DFT results

formula & symmetry & case & method & remark & result \\
\hline
fluorite calcium fluoride & - & defect pair of La on the Ca site and the F self-interstitial, ground-state structure at each charge state q & HSE & the supercell may bias an open shell's anisotropy; not checked against measurements & change in defect formation energy at -1.5% volumetric strain under hydrostatic deformation, charge state +1, Fermi level at the VBM 134 meV; change in defect formation energy at +1.5% volumetric strain under hydrostatic deformation, charge state +1, Fermi level at the VBM -128 meV; ΔE_f at -2% biaxial strain in the (001) plane, lowest-energy defect orientation, q = +1, E_F = E_VBM 316 meV; ΔE_f at +2% biaxial strain in the (001) plane, lowest-energy defect orientation, q = +1, E_F = E_VBM -154 meV; formation energy at -1% strain under [110] uniaxial stress relative to the unstrained crystal, charge state +1, energetically most favourable orientation, Fermi level at the valence band maximum 26 meV; formation energy at +1% strain under [110] uniaxial stress relative to the unstrained crystal, charge state +1, energetically most favourable orientation, Fermi level at the valence band maximum -34 meV \\
H-terminated InN(0001) apart from the reaction site & - & reaction OH* + H* → H2O(g) (recombinative desorption) at two neighbouring top atoms (In-OH and In-H), θ(H) = 3/4, in-plane cell area 1.30 nm² & r²SCAN+rVV10 & this method missed its lab check on barriers; a structure isn't fully relaxed; its electronic state is in doubt; the surface rearranged as it relaxed & ΔE‡_rev (adsorbed products) 0.83 eV \\
initially bare Al(100), after adsorbing 6.3 Br per nm² & - & 1.27 nm² cell & r²SCAN+rVV10 & a rebuilt layer, which a real surface needn't reach & avg. Bader partial charge, added Br on 2 Al -0.82 e; ⟨d(Br–Al)⟩ for added Br bonded to 2 Al 2.552 Å \\
loss of one H atom from adsorbed CH2CN to the Co/Si-terminated CoSi2(110) surface, leaving CHCN* and H* & - & - & optB88-vdW//rev-vdW-DF2 & the same calculation in rev-vdW-DF2 missed its lab check & forward barrier E_a,fwd, referenced to the adsorbed reactant 0.86 eV \\
monoclinic hafnia & - & defect pair of Y on the Hf site and interstitial H, N↑ − N↓ equivalent to 0 μB at q = 0 and 1 μB at q = -1 & r²SCAN & one charge is never the lowest (negative U); one charge would lose its carrier to a band; such energies were too low in their lab check & optical ionization energy (vertical) for electron detrapping from charge -1 0.69 eV \\
polar orthorhombic (Pca21) ZrO2 with Er on 6.25% of the cation sites and compensating vacancies on 1.56% of the O sites & - & in-plane lattice fixed to the polar phase's (001) plane at 0% biaxial strain, most stable orientation of this phase, one Zr30Er2O63 special quasirandom structure & GGA-PBEsol & not checked against measurements & energy difference from the polar Pca2_1 film, E − E_film(Pca2_1) 0.0 meV per formula unit \\
HfZrO4 & Pc & W on Hf's site next to a vacancy of O, polar orthorhombic phase, Hf and Zr in alternate (001) planes, charge -1, spin 1/2, on the O site with 1 Hf and 2 Zr at a mean 2.11 Å, about C1 symmetry, nucleus: W with 5 O at 2.02 to 2.28 Å and 1 Zr at 2.81 Å, part of the defect and with the most spin & r²SCAN on HSE06 geometries & this charge is never the stable one; the ground state is unsure & atomic spin population (Voronoi partitioning) 0.802 electrons \\
beta-gallium(III) oxide & C2/m & defect pair of Be on the Ga site and Ge on the Ga site, charge 0, on the Ga site with 4 O at 1.84 to 1.87 Å, atom: O with 1 Be at 1.73 Å, 1 Ge at 1.76 Å and 1 Ga at 2.00 Å, 1.7 Å from the defect & r²SCAN ΔSCF & such values missed their lab check & O 1s binding energy shift with respect to the corresponding site in the pristine bulk 0.26 eV; O 1s BE shift referenced to the mean over O sites in the pristine host 0.38 eV; initial-state contribution to the O 1s core-level shift relative to the same site in the perfect crystal 0.20 eV; final-state term of the O 1s CLS (referenced to the equivalent site in the defect-free bulk) 0.06 eV \\
amorphous In-Zn-O with In:Zn = 5:1 & - & O atom (bonded to 3 In and 1 Zn at 1.91 to 2.26 Å), quenched structure 6, no defects & r²SCAN with semicore states & such values missed their lab check; a learned potential made the glass & ¹⁷O quadrupolar coupling constant C_Q -1.82 MHz \\
OH-terminated α-cristobalite SiO2(101), 4.9 single SiOH/nm² & - & reaction O-Mn(C5H5)* + N2H4 → O-Mn(NHNH2)* + CpH (co-reactant's ligand exchange; following O-H* + MnCp2 → O-Mn(C5H5)* + CpH; the grafted Mn is bonded to one O and one OH of the surface), 1.63 nm² surface cell & r²SCAN+rVV10 & this method missed its lab check on barriers; other bonds change too; the reference surface isn't in its lowest form & ΔE‡_rev (adsorbed products) 0.55 eV; energetic span of the reaction path, desorption included (largest rise from any state to a later one) 1.46 eV \\
tungsten diffusion along the CSL heterointerface of Mo(110) and Ti-terminated TiN(111) & - & periodic interface cell with 14:13 surface cells, 0.8° between the lattices, TiN strain 0.2% × -2.7% & RPBE & the same calculation in r2SCAN missed its lab check; an idealized interface & [-111] diffusion activation energy, migration plus any defect formation 3.97 eV; [1-12] diffusion activation energy, migration plus any defect formation 3.97 eV; minimum activation energy over directions, referenced to bulk diffusion -0.24 eV; activation enthalpy of s·δ·D_gb relative to volume diffusion, lowest-energy direction -0.23 eV \\
zincblende gallium arsenide & - & Pt on the Ga site, charge +1, spin 1, about Cs symmetry, nucleus: Ga with 4 As at 2.44 to 2.47 Å, 4.04 Å from the atom with the most spin, mean of 3 alike & DD-PBE0 on HSE06 geometries & the ground state is unsure; sensitive to the k-mesh & atomic spin population (Voronoi partitioning) 0.027 electrons \\
zincblende gallium phosphide & F-43m & defect pair of Mg on the Ga site and O on the P site, charge -1, spin 1/2, about Cs symmetry, nucleus: O with 2 Ga at 1.94 Å and 1 Mg at 2.00 Å, part of the defect, 2.89 Å from the atom with the most spin & HSE & - & N_p↑ − N_p↓ in the atom's PAW sphere 0.040 electrons \\
SnCl4···CH3CH(CH3)OH reactant complex on the gas-phase protonolysis pathway to Sn(CH3CH(CH3)O)Cl3 + HCl & - & total electron spin 0 & ωB97X-D3(BJ) & - & H-Cl bond distance (bond that forms during the reaction) 2.68 Å; Mayer bond order for the hydrogen–chlorine bond established in the course of the reaction 0.02 \\
magnesium aluminate spinel & - & Bi on the Mg site & r²SCAN with HSE06 band edges & spin-orbit coupling matters here, and is left out; the host's gap may be too narrow & charge-state transition level (2+/+) referenced to the VBM 1.66 eV; charge-state transition level (2+/+) under the CBM 5.53 eV; charge-state transition level (+/0) referenced to the VBM 5.89 eV; donor ionization energy (+/0) 1.29 eV; acceptor ionization energy (0/-) 6.63 eV; charge-state transition level (0/-) under the CBM 0.55 eV \\
a-Al2O3 on a-InGaZn4O7 & - & O atom (bonded to 3 Al at 1.73 to 1.82 Å; 3.3 Å from the defect's centre; 4.1 Å into the amorphous Al2O3 from the interface) at an O vacancy with 2 N in place of 2 O beside it (charge +5; spin moment 1 μB; 0.9 Å into the amorphous Al2O3 from the interface) in a stack & HSE06 ΔSCF & atoms' shifts narrowly missed their lab check; one small model of the interface; the mean of any spin-split line; includes a wider rearrangement of the stack; atoms move off their sites & O 1s core-level shift (CLS) referenced to the same atom in the defect-free cell 2.61 eV \\